Simulation summary

LAK on r2SCAN geometries gives a Zn atom (bonded to 4 O; 3.38 Å from the defect) at an O vacancy holding one H (charge +1; as H on metal; the missing O was bonded to 2 In and 1 Zn; nearest metals In at 2.1 Å, In at 2.1 Å, Zn at 2.7 Å, Zn at 3.6 Å and Zn at 3.6 Å) in low-density amorphous InGaZnO<sub>4</sub> (5.53 g/cm³) (remark: such values missed their lab check; a learned potential made the glass) a ⁶⁷Zn NQCC (C_Q) of -20.3 MHz.